lithium manganate in P2/m, #10; r2SCAN+U (remark: the magnetic order is undecided); net spin moment: 1.00 μ_B/atom
Rh2BaAsP in P4/nmm, #129; r2SCAN; net spin moment: 0.00 μ_B/atom
TiRhTe in F-43m, #216; PBE; net spin moment: 0.33 μ_B/atom
Ca3HfTe2Br6 in R-3m; r2SCAN+rVV10; net spin moment: 0.00 μ_B/atom
Si2I2Br3 in P-1; r2SCAN+D4; net spin moment: 0.00 μ_B/atom
C3O3N3Br3 in Fmm2, #42; r2SCAN+D4; net spin moment: 0.00 μ_B/atom
K3MoCl6 in P21/c; PBE; net spin moment: 0.00 μ_B/atom
EuLi2GeO4 in I-42m, #121; r2SCAN; net spin moment: 0.88 μ_B/atom
BeB2O4 in R-3, #148; r2SCAN; net spin moment: 0.00 μ_B/atom
Mn3Be2Al in P-3m1; r2SCAN; net spin moment: 0.00 μ_B/atom
Mg5GeAs2 in R-3m, #166; r2SCAN+rVV10; net spin moment: 0.00 μ_B/atom
Os5WTa2B2 in P4/mbm, #127; PBE; net spin moment: 0.00 μ_B/atom